| Crystal | Symmetry | Functional | Mixing energy relative to RbH and KH in the Fm$\bar{3}$m structure [meV/atom] |
|---|---|---|---|
| tetragonal KRbH$_{2}$ | P4/mmm | DFT-PBE | 8.801 |